Simulation summary

crystal, symmetry, functional, compression modulus [GPa]
Ca2Mn3ReO16, Cm, PET-OMAD-S+D3(BJ) (machine-learned potential), 22
Mo5B2As, I4/mcm, DFT (PBEsol), 279